First-principles data

We ran PBEsol on CdHg2Zn3S6 in Cm and found that its hole mass (harmonic mean over directions) is 0.273 m_e.
When Cs4Au6S5 in P31m, no. 157 (pressure: 2 GPa) is calculated with r²SCAN, the hole mass (harmonic mean over directions) is 2.145 m_e.
We ran PBE on CsTlTiF6 in P3m1, no. 156 (uniaxial strain ε = -1% along [11-20]) (remark: doubtful) and found that its hole mass (harmonic mean over directions) is 2.682 m_e.
We ran PBE on Al5P2As3 in R3m, no. 160 and found that its hole mass (harmonic mean over directions) is 0.282 m_e.
When InGa3Se3S in P3m1 (-2% biaxial strain in the (0001) plane) is calculated with optB88-vdW, the hole mass (harmonic mean over directions) is 0.290 m_e.
When In3ScO6 in R3, no. 146 is calculated with PBE (remark: doubtful), the hole mass (harmonic mean over directions) is 2.117 m_e.
When InGa2AlS6 in R3 is calculated with PBEsol, the hole mass (harmonic mean over directions) is 0.599 m_e.
We ran PBE+D3(BJ) on cubic LaAlO3 in Pm-3m, no. 221 (remark: doubtful) and found that its hole mass (harmonic mean over directions) is 0.905 m_e.
We ran PBE+D3 on 1T-SnSSe (uniaxial strain ε = +1.2% along [11-20]) (remark: doubtful) and found that its hole mass (harmonic mean over directions) is 1.066 m_e.
We ran PBE+D3(BJ) on GaAlO3 in Cm, no. 8 (-1% (001) biaxial strain) (remark: doubtful) and found that its hole mass (harmonic mean over directions) is 3.169 m_e.
We ran PBE+D3(BJ) on WSe3 in P4/ncc, no. 130 and found that its hole mass (harmonic mean over directions) is 0.629 m_e and its energy relative to the P-421m structure is -153.6 meV/atom.
When Ba3ZrSn2O9 in Pmmm, no. 47 (with the lattice vectors of Pb3ZrSn2O9) is calculated with PBEsol (remark: doubtful), the hole mass (harmonic mean over directions) is 1.414 m_e.
When BaCuSF in P4/nmm, no. 129 is calculated with WC, the hole mass (harmonic mean over directions) is 0.899 m_e.
We ran r²SCAN on Ta3VO10 in Pm, no. 6 and found that its hole mass (harmonic mean over directions) is 2.419 m_e.
When BaSrHfTiO6 in Pmmm, no. 47 (uniaxial strain ε = -0.75% along [001]) is calculated with PBE, the hole mass (harmonic mean over directions) is 1.315 m_e, the energy relative to the unstrained cell is 0.679 meV/atom and the uniaxial stress, positive in tension is -1.933 GPa.
When Ba2H3NO6 in P-62m, no. 189 (+2% strain along [0001], no Poisson relaxation) is calculated with PBEsol, the hole mass (harmonic mean over directions) is 1.346 m_e, the energy relative to the unstrained cell is 1.009 meV/atom and the uniaxial stress, positive in tension is 1.770 GPa.
When alpha-BeCl2 in Ibam, no. 72 (+2.4% (001) biaxial strain) is calculated with rVV10, the hole mass (harmonic mean over directions) is 3.044 m_e, the energy relative to the unstrained cell is 1.431 meV/atom and the mean in-plane stress, positive in tension is 0.554 GPa.
We ran GFN1-xTB (tight binding) on PbSi2N4 in I-42d (remark: doubtful) and found that its hole mass (harmonic mean over directions) is 1.887 m_e.
When In2O3 in P3121, no. 152 (+0.5% (11-20) biaxial strain) is calculated with r²SCAN+rVV10 (remark: doubtful), the hole mass (harmonic mean over directions) is 1.991 m_e.
When ZrGe2SiO8 in C2, no. 5 is calculated with PBE (remark: doubtful), the hole mass (harmonic mean over directions) is 4.667 m_e.
We ran PBE on SnGeO4 in Pmn21 (+3.38% shear strain between [001] and [100]) (remark: doubtful: the differences between the cells may be largely numerical noise or rounding) and found that its hole mass (harmonic mean over directions) is 1.551 m_e.
We ran revPBE+D3(BJ) on CaZn3O4 in Pm, no. 6 and found that its hole mass (harmonic mean over directions) is 0.772 m_e.
When Pb2SbNbO6 in Amm2, no. 38 is calculated with AM05, the hole mass (harmonic mean over directions) is 0.382 m_e.
When Sn2Ge2SeS2Te in Pm, no. 6 is calculated with LDA, the hole mass (harmonic mean over directions) is 0.400 m_e.
We ran RPBE on SrCd2PAs in P4mm, no. 99 (remark: doubtful) and found that its hole mass (harmonic mean over directions) is 0.426 m_e.
When Ca3SeTe2 in P-6m2, no. 187 is calculated with PBEsol, the hole mass (harmonic mean over directions) is 0.426 m_e, the shear modulus (Hill average) is 25.01 GPa, the Young's modulus (Hill average) is 62.83 GPa, the elastic constant C11 is 72.01 GPa and the elastic constant C12 is 27.58 GPa.
We ran mBJ on SrCaHf2O6 in I-42m, no. 121 and found that its hole mass (harmonic mean over directions) is 1.181 m_e.
We ran GFN1-xTB (tight binding) on B3NP2 in Imm2, no. 44 (biaxially strained by +3% in the (100) plane, cell otherwise fixed) and found that its hole mass (harmonic mean over directions) is 0.326 m_e, its energy relative to the unstrained cell is 29.14 meV/atom and its mean in-plane stress, positive in tension is 14.92 GPa.
When rhombohedral BaTiO3 in R3m, no. 160 (+3% (0001) biaxial strain) is calculated with GLLB-SC (remark: doubtful: the result may have an error that comes from the set-up or the analysis), the hole mass (harmonic mean over directions) is 1.790 m_e.
When Sc5In2N7 in I4/mmm, no. 139 (+2% (110) biaxial strain) is calculated with r²SCAN (remark: doubtful), the hole mass (harmonic mean over directions) is 0.407 m_e.
When Sn3N4 in P31c is calculated with PBEsol (remark: doubtful), the hole mass (harmonic mean over directions) is 1.471 m_e.
We ran PBE on 1T-HfSe2 (remark: doubtful: the gap is so narrow that the bands may be inverted) and found that its hole mass (harmonic mean over directions) is 0.367 m_e.